With r2SCAN+rVV10, we obtain for Ce3Au2Sb3 (space group P6_3/mmc) a nearest neighbours (Au–Sb) of 2.80 Å, a nearest neighbours (Ce–Au) of 3.05 Å and a nearest neighbours (Ce–Sb) of 3.24 Å. With DFT-r2SCAN, we obtain for BaIn2Sn8 (space group C2/m) a theoretical band gap with spin-orbit coupling of 0.00 eV. With DFT-r2SCAN, we obtain for Y2Pd4Zn3 (space group Cmce) a unscreened plasma energy of free electrons of 2.76 eV, a least unscreened plasma energy over polarisations of 2.19 eV, a lowest plasmon of 11.72 eV, a plasmonic quality −ε1/ε2 at 633 nm of 0.34, a sunlight absorbed by an opaque piece of 38 % and a daylight through a 10 nm film of 29 %. Calculations on UTeS (space group Pnma) with DFT-r2SCAN yield a mean Bader basin volume (U) of 20.2 Å³, a mean Bader basin volume (Te) of 32.3 Å³ and a mean Bader basin volume (S) of 22.5 Å³. Calculations on SrMnNpO5 (space group P-1) with r2SCAN+U yield a mean Bader basin volume (Sr) of 17.3 Å³, a mean Bader basin volume (Mn) of 12.3 Å³, a mean Bader basin volume (Np) of 14.1 Å³ and a mean Bader basin volume (O) of 15.6 Å³. With r2SCAN+rVV10, we obtain for C6H8Cl4N4Pd (space group P2_1/c) an electron density of states mass of 2.3 m_e, an effective density of conduction states at 300 K of 8.7e+19 per cm³, a distance to the next conduction band of 0.47 eV, a hole mass of 9.4 m_e, a hole density of states mass of 9.9 m_e and an effective density of valence states at 300 K of 7.8e+20 per cm³. Calculations on Rb2UAs2Se6 (space group C2/m) with r2SCAN+rVV10 yield an energy above hull of 123 meV/atom, a cohesive energy of 3.55 eV/atom, a density of 4.76 g/cm³ and a formation energy with spin-orbit coupling of -0.845 eV/atom. With DFT-r2SCAN, we obtain for Sc2AlN (space group P6_3/mmc) a unscreened plasma energy of free electrons of 4.22 eV, a least unscreened plasma energy over polarisations of 2.31 eV, a lowest plasmon of 13.35 eV, a sunlight absorbed by an opaque piece of 48 %, a daylight through a 10 nm film of 33 % and a width of hyperbolic range of 0.16 eV.